Calculated properties

La-Pd-Zn compound LaPdZn (Pnma, No. 62) / r2SCAN / bulk modulus K 78 GPa
Mg2Cr3O8 (magnesium chromium oxide) (P63mc, No. 186) / r²SCAN+U / μ_0M_s 0.52 T
TbPtIn (P-62m) / r2SCAN / N(E_F) with SOC 0.75 per eV per atom
SeF (P1, No. 1) / r²SCAN+rVV10 shifted to the HSE06 gap / static refractive index n(0) 2.40 / optical permittivity ε_opt 5.74 / real refractive index (589 nm) 2.75 / long-wavelength birefringence 0.689 / Δn at 589 nm 1.206 / photon energy at which the direct absorption coefficient reaches 1 μm⁻¹ 2.34 eV
MgTeO3 (Pnma) / r2SCAN / Bader volume averaged over Mg sites 4.9 Å3 / Bader volume averaged over Te sites 18.1 Å3 / Bader volume averaged over O sites 15.1 Å3
NaTiVCl6 (sodium titanium vanadium chloride) (C2/c, No. 15) / r²SCAN+U / m_h* along a 12 mₑ / effective mass of holes in the b direction 15 mₑ / hole mass parallel to the c-axis 30 mₑ
CsInH (cesium indium hydride) (R-3m, No. 166) / r²SCAN+rVV10 / theoretical energy gap 0.00 eV
CuAsO2 (C2) / r2SCAN / atomic volume 14.7 Å^3/atom
Cs2HgOH (P21/m, No. 11) / r²SCAN+rVV10 / unscreened Drude plasma frequency ħω_p 2.53 eV / lowest principal unscreened plasma frequency 0.94 eV / lowest plasmon frequency 2.32 eV / onset of interband transitions 0.33 eV / transparency window width above the plasmon energy 1.37 eV / absorptance averaged over the solar spectrum in the opaque limit 64 %
Rb2Tc3Se6 (rubidium technetium selenide) (C2/c, No. 15) / r²SCAN+rVV10 / effective mass of holes in the b direction 0.66 mₑ / effective mass of holes at 2° to the ab-plane normal 4.2 mₑ / hole mass 2° off the a-axis 30 mₑ
Sr2FeWO6 (P21/c) / HSE06 / theoretical minimum direct band gap 2.02 eV / theoretical SOC-corrected band gap 1.96 eV
Ni2IrTe6 (nickel iridium telluride) (C2/m, No. 12) / r²SCAN+rVV10 / unscreened Drude plasma frequency ħω_p 3.35 eV / lowest principal unscreened plasma frequency 2.67 eV / lowest plasmon frequency 18.94 eV / LSPR quality factor −ε′/ε″ (λ = 633 nm) 0.27 / absorptance averaged over the solar spectrum in the opaque limit 39 % / VLT (10 nm film) 25 %
CrV2Te3Se (Cm) / r2SCAN / 3d-projected electron count per Cr site in the occupied bands 4.9 / Cr 3d-band center vs. E_F (occupied states) -2.25 eV / 3d-projected electron count per V site in the occupied bands 3.8 / V 3d-band center vs. E_F (occupied states) -1.68 eV / 5s-projected electron count per Te site in the occupied bands 1.8 / Te 5s-band center vs. E_F (occupied states) -11.42 eV
Ca2Pt3GaGe4 (calcium platinum gallium germanide) (P-4m2, No. 115) / r2SCAN / theoretical energy gap 0.00 eV
MgPa2S5 (magnesium protactinium sulfide) (Pbam, No. 55) / r2SCAN / maximum spin moment within an atomic sphere 0.66 μB / stabilization energy of the best altermagnetic state over the best competing magnetic state -16 meV per magnetic atom
MnScInS3 (manganese scandium indium sulfide) (Cmcm, No. 63) / r2SCAN / V_zz(Mn) -7.10 ×10²¹ V/m² / Mn quadrupolar asymmetry parameter η_Q 0.04 / magnitude of the Mn quadrupole coupling constant 56.7 MHz / highest nuclear quadrupole resonance frequency of manganese 17.0 MHz / V_zz(Sc) 2.67 ×10²¹ V/m² / Sc quadrupolar asymmetry parameter η_Q 0.20